According to evGW0@r2SCAN, SnGe2Te3 (space group Cm) has a calculated band gap of 0.29 eV. At the PET-OMAD-S (machine-learned potential) level, ordered Zn0.25Mg0.75 (space group P-6m2) shows a ΔEf of 0.01 eV atom⁻¹. At the r²SCAN level, Cd4Mg2TeSSe4 (space group C2/m) (-1.5% equibiaxial strain in (001)) (remark: without LO-TO splitting) shows a highest phonon wavenumber at q = 0 (without LO–TO splitting) of 236 cm^-1. At the PET-MAD-S 1.6 (machine-learned potential) level, Al4NP2Bi (space group P-4m2) shows a C44 of 41.36 GPa, a νH of 0.316, a polycrystalline longitudinal sound velocity of 5.550 km/s, a polycrystalline shear wave velocity of 2.876 km/s and a θD^el of 355.1 K. At the GGA-PBEsol level, AgNi4 (space group R-3m) (constrained to the Pd4Ag lattice) shows a calculated band gap of 0.00 eV. At the HSE level, LiPdBa2 (space group R3m) (constrained to the Ba2NiLi lattice) shows a calculated band gap of 0.00 eV. At the HSE level, TiW2Ta (space group Imm2) (constrained to the TaW2Mo lattice) shows a mean density of states in a window of roughly ±0.2 eV centred on EF of 0.689 states/eV per atom and an average vF of 5.129 10⁵ m/s. According to GGA-PBEsol, Ru2Si (space group P-62m) (constrained to the Co2Si lattice) (remark: without LO-TO splitting) has a highest phonon wavenumber at q = 0 (without LO–TO splitting) of 662 cm^-1.